Within HSE06 hybrid DFT, rhombohedral Al$_{4}$CoPt$_{3}$ (R3) is found to have a DOS within ~0.2 eV of E$_{F}$ of 0.434 states/eV per atom. Within GGA-PBEsol, tetragonal CaGeIr$_{2}$Ti (I-4m2) is found to have a C33 of 245.0 GPa, a C44 of 32.09 GPa, a direction-averaged Drude plasma frequency of 3.508 eV, a Drude ħω_p (ab-plane component) of 3.474 eV, a c-axis Drude plasma frequency of 3.574 eV and a mean ρ$_{0}$ × λ over crystal directions of 14.56 10⁻¹⁶ Ω m².